Computed values

Formula	Space group	Case	Method	Mean outward shift of the defect site's first shell of neighbours [Å]	Largest shift of a host atom [Å]
TiNb₂MoN₄	Pmm2	neutral vacant Mo site, 32-site supercell	GGA-PBEsol	0.095	0.128
Nb₂CN	P3m1	neutral vacant C site, 36-site supercell	r²SCAN	-0.043	0.327
Pd2Al3	C2/m	neutral Al-on-Pd antisite, under -1.5% of biaxial strain in the (11-20) plane, 30-atom cell	GGA-PBEsol	0.048	0.190
In₃GaTe₂Se₂	P3m1	neutral In-on-Ga antisite, 32-site supercell	PBE+D3(BJ)	0.126	0.191
B2 TiOs	Pm-3m	neutral Os vacancy, 32-atom cell	GGA-PBEsol	-0.066	0.066
NaBiSn₂O₆	R3	neutral vacant Sn site (site 1 of 2), 30-site supercell	GGA-PBEsol	0.286	0.537
Cs₄Au₆S₅	P31m	neutral vacant Au site, 30-site supercell	GGA-PBEsol	-0.070	0.344
SnSi7	Pm	neutral Si vacancy (site 6 of 14), 32-atom cell	GGA-PBE	-0.610	2.313
IGZO	R3m	neutral vacant Zn site, 28-site supercell	GGA-PBEsol	0.157	0.184
Bi₃TeSe₂	P3m1	neutral Se-on-Bi antisite (site 6 of 6), 36-site supercell	rev-vdW-DF2	0.054	0.117
InAlPAs	P3m1	neutral Al-on-In antisite, 36-site supercell	GGA-PBEsol	-0.133	0.142
α-MgPd₃	-	neutral Pd-on-Mg antisite, 32-site supercell	GGA-PBE	-0.005	0.022
NaBi	P4/mmm	neutral Na-on-Bi antisite, 32-site supercell	GGA-PBEsol	0.057	0.093
In₃AlGa₂N₆	P31m	neutral vacant N site (next to 1 Ga and 3 In), 36-site supercell	DFT-LDA	-0.095	0.178
TiIrSi₂	P2₁/m	neutral Ti-on-Ir antisite, 32-site supercell	r²SCAN	0.089	0.322
copper aluminate	Fd3̄m	neutral vacant Al site, 28-site supercell	GGA-PBEsol	0.184	0.209
zinc chromite	I4₁/amd	neutral vacant O site, 28-site supercell	r²SCAN	-0.104	0.317
rhombohedral BiFeO3	R3c	neutral Fe vacancy, 30-atom cell	GGA-PBE	0.237	0.285
SnGe₃	P3m1	neutral Ge-on-Sn antisite (site 1 of 2), 32-site supercell	DFT-LDA	-0.124	0.161
cadmium metaarsenate	P3̄1m	neutral vacant As site, 27-site supercell	GGA-PBEsol	0.080	0.104
C15 HfFe₂	Fd3̄m	neutral Fe-on-Hf antisite, 24-site supercell	GGA-PBE	-0.031	0.121
NiCO3	R-3c	neutral Ni vacancy, 30-atom cell	GGA-PBE	0.154	0.270
A15 Nb₃Ir	-	neutral vacant Nb site, 32-site supercell	r²SCAN	-0.029	0.157
HfZr₂N₃	P3̄m1	neutral vacant N site (site 3 of 3), 36-site supercell	GGA-PBE	0.065	0.069
half-Heusler ScNiSb	-	neutral Sc-on-Ni antisite, 24-site supercell	GGA-PBEsol	0.163	0.259
Sb₂Se₂Te	R3̄m	neutral Se-on-Te antisite, 35-site supercell	PBE+D3(BJ)	-0.086	0.097
tungsten mononitride	P6₃/mmc	neutral vacant N site, 32-site supercell	GGA-PBEsol	-0.030	0.042
GeSi3O8	Cmmm	neutral Si vacancy (site 2 of 2), 24-atom cell	GGA-PBEsol	0.100	0.120
magnesium orthosilicate	Fd3̄m	neutral vacant Mg site, 56-site supercell	GGA-PBE	0.099	0.146
In₄P₃Sb	I4̄2m	neutral vacant P site (site 2 of 2), 32-site supercell	GGA-PBEsol	-0.137	0.798
Si₄CGe₃	R3m	neutral vacant Si site (site 2 of 4), 32-site supercell	r²SCAN	0.259	0.499
BaHfS3	I4/mcm	neutral S vacancy (6-fold site), 30-atom cell	r²SCAN	0.251	0.251